Computed values

Ge dangling bond (backed by three O) with Al in place of the Ge near the interface of GeO2 on Ge(001), 3.6 Å deep in a-GeO₂, measured from interface 2 / r²SCAN (remark: one site in one model; a nearby site is lower; a lower state of another sort isn't counted; includes a wider rearrangement of the stack; not checked against measurements) / passivation reaction energy (negative if exothermic) exchanging atoms with fcc Al and Ge (Fermi level at mid-gap of Ge) -4.40 eV